Simulation summary

Within r2SCAN on r2SCAN+rVV10 geometries, the reaction P-O + HCl → P-Cl + H-O of one molecule with one P-O bond in Si32P4O74 model of phosphosilicate glass with one phosphorus atom per eight silicon atoms (at one 1.58 Å bond between the attacked P (bonded to 4 O) and the leaving O (bonded to 1 P and 1 Si, bond angle 137°), selected for its low transition state) (remark: barely checked against measurements; the glass is a bond-switching model; other bonds change too; probably about 0.2 eV too low, to judge by coupled cluster on molecules; the highest of 2 saddles) is found to have a TS energy (relative to the isolated molecule and bare glass) of 1.50 eV and a barrier to reaction from the molecule's energetically most favourable state beside the bond of 1.48 eV.
Within r2SCAN+rVV10, the reaction [C4H9S]* + Hf(MeCp)2Me(OMe) → Me* + [C4H9S]Hf(MeCp)2(OMe) (Hf(MeCp)2Me(OMe) = methoxo(methyl)bis(methylcyclopentadienyl)hafnium) at a full inhibitor layer of butanethiol (bound by BuSH + OH* → C4H9S* + H2O; 3.3 per nm²), less one molecule per cell, on OH-terminated amorphous HfO2 (6.7 OH nm⁻²) (1.19 nm² supercell) (remark: not checked against measurements; one patch of a glass that a learned potential made) is found to have an apparent activation energy relative to the separated reactants of 0.49 eV, an Ea from the adsorbed state of 1.39 eV, a reaction energy to the adsorbed products, relative to the separated reactants of 0.47 eV and a reaction energy including product desorption, relative to the separated reactants of 1.57 eV.
Within rev-vdW-DF2//r2SCAN+rVV10, the reaction HfCl4 → HfCl3* + Cl* at a full inhibitor layer of 1-hexyne (bound by BuCCH → C6H9* + ½ H2; 6.3 per nm²) on Ru(0001) (clean surface) (1.57 nm² supercell) (remark: not checked against measurements; from a constrained structure, not a true saddle; the inhibitors move aside, over an unknown barrier) is found to have an apparent activation energy relative to the separated reactants of 6.23 eV, an Ea from the adsorbed state of 6.52 eV and an inhibitor-induced shift in transition-state energy (inhibited minus uninhibited surface, each at its best site) of 8.55 eV.
The reaction Hf(NMe2)4 → Hf(NMe2)3* + NMe2* (Hf(NMe2)4 = tetrakis(dimethylamido)hafnium) at a full inhibitor layer of acetic acid (bound by AcOH → C2H3O2* + ½ H2; 6.8 per nm²) on Co(0001) (clean surface) (1.47 nm² supercell) was studied in optB88-vdW//r2SCAN+rVV10 (remark: not checked against measurements; a structure isn't fully relaxed; from a constrained structure, not a true saddle; the inhibitors move aside, over an unknown barrier), where its apparent activation energy relative to the separated reactants equals 2.59 eV and its Ea from the adsorbed state equals 3.40 eV.
The reaction O-H* + MoO2Cl2 → O-MoO2Cl* + HCl at a full inhibitor layer of ethanol (bound by EtOH + OH* → C2H5O* + H2O; 4.1 per nm²), less one molecule per cell, on OH-terminated amorphous TiO2 (4.1 OH nm⁻²) (1.46 nm² supercell) was studied in r2SCAN+rVV10 (remark: not checked against measurements; from a constrained structure, not a true saddle; one patch of a glass that a learned potential made; the products lie above the transition state), where its apparent activation energy relative to the separated reactants equals -0.30 eV and its inhibitor-induced shift in transition-state energy (inhibited minus uninhibited surface, each at its best site) equals 0.56 eV.
Within optB88-vdW//r2SCAN+rVV10, the reaction Ru(EtCp)2 → C14H17Ru* + H* (by C-H scission; Ru(EtCp)2 = bis(ethylcyclopentadienyl)ruthenium) at a full inhibitor layer of pivalic acid (bound by tBuCOOH → C5H9O2* + ½ H2; 3.4 per nm²) on Cu(111) (clean surface) (1.48 nm² supercell) (remark: not checked against measurements; an unconfirmed saddle; the inhibitors move aside, over an unknown barrier) is found to have an apparent activation energy relative to the separated reactants of 1.70 eV, an Ea from the adsorbed state of 2.42 eV and an inhibitor-induced shift in transition-state energy (inhibited minus uninhibited surface, each at its best site) of 1.52 eV.
Within rev-vdW-DF2//r2SCAN+rVV10, the reaction O-H* + MoO2Cl2 → O-MoO2Cl* + HCl at a full inhibitor layer of 2,2,6,6-tetramethyl-3,5-heptanedione (enol) (bound by Hthd + OH* → C11H19O2* + H2O; 1.4 per nm²), less one molecule per cell, on OH-terminated amorphous SiO2 (4.1 OH nm⁻²) (1.45 nm² supercell) (remark: not checked against measurements; one patch of a glass that a learned potential made; the slab has a lower form) is found to have an apparent activation energy relative to the separated reactants of -0.21 eV, an Ea from the adsorbed state of 0.57 eV, a reaction energy to the adsorbed products, relative to the separated reactants of -0.61 eV and a reaction energy including product desorption, relative to the separated reactants of -0.21 eV.
Within r2SCAN+rVV10, the reaction Mo(NMe2)4 → C8H23MoN4* + H* (by C-H scission; Mo(NMe2)4 = tetrakis(dimethylamido)molybdenum) at a full inhibitor layer of (dimethylamino)trimethylsilane (bound by SiMe3(NMe2) → SiC5H14N* + ½ H2; 2.0 per nm²) on W(110) (clean surface) (1.48 nm² supercell) (remark: not checked against measurements; an unconfirmed saddle) is found to have an apparent activation energy relative to the separated reactants of 0.81 eV, an Ea from the adsorbed state of 1.40 eV and an inhibitor-induced shift in transition-state energy (inhibited minus uninhibited surface, each at its best site) of 5.20 eV.
Within rev-vdW-DF2 on r2SCAN+rVV10 geometries, the reaction Si-CH3 + H2 → Si-H + CH4 of one molecule with one Si-CH3 bond in OSG network (SiCOH) of composition Si27C18O45H54 with 1.5 silicon atoms per CH3 group (at one 1.84 Å Si–C linkage selected for a low-energy saddle point, target Si bonded to 3 O and 1 C, leaving C to 3 H and 1 Si, with Si–C–X angles of 110°, 111° and 112°) (remark: barely checked against measurements; the glass is a bond-switching model; other bonds change too; probably about 0.2 eV too low, to judge by coupled cluster on molecules) is found to have a TS energy (relative to the isolated molecule and bare glass) of 2.88 eV and a barrier to reaction from the molecule's energetically most favourable state beside the bond of 2.99 eV.
The reaction Mo(CO)5* + H2 → Mo(CO)4(H2)* + CO on amorphous WO3 with 4.1 OH per nm² (a model of tungsten's native oxide), carrying the product of Mo(CO)6 → Mo(CO)5* + CO (1.46 nm² supercell) was studied in optB88-vdW//r2SCAN+rVV10 (remark: not checked against measurements; one patch of a glass that a learned potential made; the ligand could probably leave far faster unaided; the precursor's own reaction is doubtful; the reference surface relaxed to a lower form; the saddle may be that of another motion), where its apparent activation energy relative to the separated reactants equals 1.12 eV.
Within PBE0-D3(BJ) on r2SCAN+rVV10 geometries, the reaction Si-N + H2O → Si-OH + H-N of one molecule with one Si-N bond in a-SiBCN (8 at.% H, Si28B24N54C8H10 supercell) (one bond chosen for a low-lying TS, d(Si–N) = 1.84 Å, ∠Si–N–Si = 108° and 129° from this bond, 4 N on the attacked Si, 3 Si on the leaving N) (remark: barely checked against measurements; the glass is a bond-switching model; this glass's gap and easiest reactions may be those of defects; probably about 0.2 eV too low, to judge by coupled cluster on molecules) is found to have a TS energy (relative to the isolated molecule and bare glass) of -0.25 eV and a barrier to reaction from the molecule's energetically most favourable state beside the bond of 0.58 eV.
Within rev-vdW-DF2//r2SCAN+rVV10, the reaction O-H* + PH3 → O-PH2* + H2 on OH-terminated amorphous Al2O3 (7.2 OH nm⁻²) (1.11 nm² supercell) (remark: r2SCAN+rVV10 missed its lab check on barriers; one patch of a glass that a learned potential made; other bonds change too; the slab has a lower form) is found to have an apparent activation energy relative to the separated reactants of 1.89 eV.
The reaction Ga-O + H2O → Ga-OH + H-O of one molecule with one Ga-O bond in amorphous Ga2O3 (at one 1.79 Å bond picked for a low product, with the attacked Ga bonded to 4 O, and the leaving O to 2 Ga at an angle of 103° to the bond) was studied in PBE0-D3(BJ) on r2SCAN+rVV10 geometries (remark: barely checked against measurements; a learned potential made the glass; other bonds change too; probably about 0.2 eV too low, to judge by coupled cluster on molecules; the search is unsure in glasses with a metal; the attacked bond doesn't fully break), where its TS energy (relative to the isolated molecule and bare glass) equals -0.23 eV.
The reaction Ru(EtCp)2 → C14H17Ru* + H* (by C-H scission; Ru(EtCp)2 = bis(ethylcyclopentadienyl)ruthenium) at a full inhibitor layer of bis(dimethylamino)dimethylsilane (bound by SiMe2(NMe2)2 → SiC6H17N2* + ½ H2; 2.0 per nm²), less one molecule per cell, on Mo(110) (clean surface) (1.54 nm² supercell) was studied in rev-vdW-DF2//r2SCAN+rVV10 (remark: not checked against measurements; an unconfirmed saddle; the inhibitors move aside, over an unknown barrier), where its apparent activation energy relative to the separated reactants equals -1.97 eV and its inhibitor-induced shift in transition-state energy (inhibited minus uninhibited surface, each at its best site) equals 0.73 eV.
Within optB88-vdW//r2SCAN+rVV10, the reaction MoO2Cl2 → MoO2Cl2* (between the inhibitors) at a full inhibitor layer of pyridine (bound by pyridine → C5H4N* + H*; 3.8 per nm²) on bare C54-TiSi2(001) (1.57 nm² cell) (remark: not checked against measurements; a lower path may exist; the slab has a lower form; the top may be a constrained point on the way into the layer) is found to have an apparent activation energy relative to the separated reactants of -1.07 eV.
The reaction MoOF4 → MoOF4* (between the inhibitors) at a full inhibitor layer of butanethiol (bound by BuSH → C4H9S* + ½ H2; 5.6 per nm²), less one molecule per cell, on bare TiN(100) (1.78 nm² cell) was studied in rev-vdW-DF2//r2SCAN+rVV10 (remark: not checked against measurements; the reference layer relaxed to a lower form; the top may be a constrained point on the way into the layer), where its apparent activation energy relative to the separated reactants equals -0.10 eV.
Within r2SCAN+rVV10, the reaction [C4H9S]* + Hf(NMe2)4 → NMe2* + [C4H9S]Hf(NMe2)3 (Hf(NMe2)4 = tetrakis(dimethylamido)hafnium) at a full inhibitor layer of butanethiol (bound by BuSH → C4H9S* + ½ H2; 5.4 per nm²), less one molecule per cell, on Pt(111) (clean surface) (1.67 nm² supercell) (remark: not checked against measurements; a surface atom is drawn up, over an unknown barrier; from a constrained structure, not a true saddle) is found to have an apparent activation energy relative to the separated reactants of 2.26 eV and an Ea from the adsorbed state of 3.01 eV.
Within rev-vdW-DF2//r2SCAN+rVV10, the reaction N-H* + HfCp2Me2 → N-Hf(C5H5)2Me* + CH4 (HfCp2Me2 = bis(cyclopentadienyl)dimethylhafnium) at a full inhibitor layer of acetylacetone (enol) (bound by Hacac + NH2* → C5H7O2* + NH3; 3.4 per nm²), less one molecule per cell, on NH2/NH-terminated amorphous Si3N4 (4.3 NH2/nm², 4.3 NH/nm²) (1.16 nm² supercell) (remark: not checked against measurements; its edge-sharing tetrahedra may be unusually reactive; one patch of a glass that a learned potential made; the slab has a lower form) is found to have an apparent activation energy relative to the separated reactants of 2.11 eV, an Ea from the adsorbed state of 2.81 eV, an inhibitor-induced shift in transition-state energy (inhibited minus uninhibited surface, each at its best site) of 1.93 eV, a reaction energy to the adsorbed products, relative to the separated reactants of 0.76 eV and a reaction energy including product desorption, relative to the separated reactants of -0.24 eV.
The reaction Si-N + HF → Si-F + H-N of one molecule with one Si-N bond in amorphous hydrogenated silicon-rich nitride (SiN:H) with 13 atomic percent hydrogen (simulation cell Si52N56H16) (lowest value found among bonds of this type) was studied in rev-vdW-DF2 on r2SCAN+rVV10 geometries (remark: barely checked against measurements; the glass is a bond-switching model; probably about 0.2 eV too low, to judge by coupled cluster on molecules; the molecule may have easier ways to react; the attacked bond doesn't fully break), where its TS energy (relative to the isolated molecule and bare glass) equals -0.33 eV.
The reaction Si-F + H2 → Si-H + HF of one molecule with one Si-F bond in fluorosilicate glass (SiOF) with 7% F (modelled as Si36F8O68) (mean over 3 typical bonds) was studied in r2SCAN on r2SCAN+rVV10 geometries (remark: barely checked against measurements; the glass is a bond-switching model; probably about 0.2 eV too low, to judge by coupled cluster on molecules), where its TS energy (relative to the isolated molecule and bare glass) equals 2.66 eV and its barrier to reaction from the molecule's energetically most favourable state beside the bond equals 2.69 eV.
The reaction Zr-O + NH3 → Zr-NH2 + H-O of one molecule with one Zr-O bond in amorphous phase of ZrO2 (one bond chosen for a low-lying TS, d(Zr–O) = 2.03 Å, ∠Zr–O–Zr = 106° and 110° from this bond, 7 O on the attacked Zr, 3 Zr on the leaving O) was studied in r2SCAN on r2SCAN+rVV10 geometries (remark: barely checked against measurements; a learned potential made the glass; other bonds change too; probably about 0.2 eV too low, to judge by coupled cluster on molecules; the search is unsure in glasses with a metal; the attacked bond doesn't fully break), where its TS energy (relative to the isolated molecule and bare glass) equals 0.56 eV.
The reaction Si-N + HCl → Si-Cl + H-N of one molecule with one Si-N bond in amorphous SiOCN with 11% H (modelled as Si40O40N18C10H14) (at one 1.69 Å bond picked for a low transition state, with the attacked Si bonded to 2 O and 2 N, and the leaving N to 1 H and 2 Si at angles of 117° and 135° to the bond) was studied in rev-vdW-DF2 on r2SCAN+rVV10 geometries (remark: barely checked against measurements; the glass is a bond-switching model; probably about 0.2 eV too low, to judge by coupled cluster on molecules; the highest of 2 saddles; the attacked bond doesn't fully break; a higher saddle may lie on the way), where its TS energy (relative to the isolated molecule and bare glass) equals 0.29 eV and its barrier to reaction from the molecule's energetically most favourable state beside the bond equals 0.83 eV.
Within r2SCAN+rVV10, the reaction Si-H + H2O → Si-OH + H2 of one molecule with one Si-H bond in a-Si:H with 10 at.% H (H12Si108 model) (at one 1.5 Å bond picked for a low transition state, with the attacked Si bonded to H at 1.50, Si at 2.32, Si at 2.37 and Si at 2.38 Å, and the leaving H to 1 Si) (remark: barely checked against measurements; a learned potential made the glass; other bonds change too; some cells of the glass have a lower form; probably about 0.2 eV too low, to judge by coupled cluster on molecules) is found to have a TS energy (relative to the isolated molecule and bare glass) of 1.40 eV.
The reaction Si-O + HCl → Si-Cl + H-O of one molecule with one Si-O bond in SiO2 glass with six Si atoms per OH group (represented by Si36O75H6) (lowest value found among bonds of this type) was studied in r2SCAN on r2SCAN+rVV10 geometries (remark: barely checked against measurements; the glass is a bond-switching model; probably about 0.2 eV too low, to judge by coupled cluster on molecules; a higher saddle may lie on the way), where its TS energy (relative to the isolated molecule and bare glass) equals 0.89 eV.